DFT (r2SCAN) predicts that amorphous Ni61Al25Nb9Ta5 (remark: a learned potential made the glass; some cells are partly ordered; not converged) has a thermopower at 300 K of 2.7 μV/K.

DFT (r2SCAN) predicts that amorphous W-Zr-N (21 at.% Zr and 17 at.% N, balance W) (remark: a learned potential made the glass; some cells are partly ordered; not converged) has a thermopower at 300 K of -0.5 μV/K.

DFT (r2SCAN) predicts that amorphous Ni-Hf-Ta (31 at.% Hf and 9 at.% Ta, balance Ni) (remark: a learned potential made the glass; some cells are partly ordered; not converged) has a thermopower at 300 K of 0.1 μV/K.

DFT (r2SCAN) predicts that amorphous W64Y36 (remark: a learned potential made the glass; the alloy has partly unmixed; not converged) has a thermopower at 300 K of 1.7 μV/K.